DFT results

Q: What does LAK with a full core hole on r²SCAN geometries give for the mean spectrum of 8 random O atoms in amorphous InGaZnO4 of low density (4.75 g/cm³) (defect-free, quenched sample 5, 1 eV broadening, energy scale calibrated to ZnO's measured peak) (remark: such values missed their lab check; a learned potential made the glass)?
A: The onset of the O K-edge absorption (where the cross-section reaches 0.25 Mb) is 532.13 eV, the centroid of the O K-edge absorption (over 528 to 548 eV) is 538.56 eV and the peak energy of the O K-edge absorption (the only peak) is 535.3 eV.